pair of neutral Se and Lu atoms in vacuum, classical trajectories on the repulsive branch of the lowest potential curve found, at the stated c.m. energy
functional: scalar-relativistic r2SCAN
remark: not checked against measurements
MTCS at 100 eV: 4.74 Å²
MTCS at 300 eV: 3.02 Å²
MTCS at 1000 eV: 1.70 Å²
MTCS at 3000 eV: 0.950 Å²

pair of neutral Na and In atoms in vacuum, classical trajectories on the repulsive branch of the lowest potential curve found, at the stated c.m. energy
functional: scalar-relativistic PBE0
remark: not checked against measurements
MTCS at 100 eV: 3.59 Å²
MTCS at 300 eV: 2.15 Å²
MTCS at 1000 eV: 1.05 Å²
MTCS at 3000 eV: 0.496 Å²